DFT results

crystal & symmetry & case & functional & remark & result \\
\hline
hexagonal TlInSb₄ & P6/mmm & neutral antisite Sb on the Tl sublattice, 36-atom cell & MS2 & - & N(E) within ~0.4 eV of EF 0.507 states/eV per atom \\
V3Mo & Cmcm & (010) surface, 4.2 Å film & HSE & doubtful: it includes the strain energy of another functional's geometry & surface energy γ 2.81 J/m2 \\
tetragonal TiPd₃ & I4/mmm & neutral missing Pd atom (site 2 of 2), 32-atom cell, Pd-rich & r2SCAN+SOC & doubtful: it includes the strain energy of another functional's geometry & formation enthalpy 2.08 eV \\
tetragonal InAl₄Sb₅ & I4̄m2 & - & HISS+SOC & doubtful & electron effective mass 0.30 mₑ \\